orthorhombic BiSb3SeTe5 [Imm2] was studied in r2SCAN meta-GGA, where its crystal density equals 6.759 g cm⁻³, its mean NN distance equals 3.018 Å, its lattice parameter a equals 4.312 Å, its lattice parameter b equals 6.346 Å, its c-axis lattice parameter equals 23.19 Å and its mean separation ⟨d⟩ between antimony and its 6 closest neighbors equals 3.153 Å.